Computed values

[SevenNet-l3i5+D3(BJ) (machine-learned potential)] GeSn2SiO8 (P2/m): energy of formation = -1.90 eV per atom
[GGA-PBEsol] lanthanum copper silicide LaCu2Si2 (I4/mmm): density of states within about 0.4 eV of the Fermi level = 0.271 states/eV per atom
[LDA] cubic AlN (F-43m), (110) surface plane, 4.6 Å film (remark: doubtful: it includes the strain energy of another functional's geometry): surface energy = 2.66 J/m²
[GGA-PBEsol] yttrium scandium indium fluoride Y2ScInF12 (I-42m): mean electronic relative permittivity = 2.092, long-wavelength refractive index (mean over directions) = 1.446, birefringence (extraordinary less ordinary index) = -0.004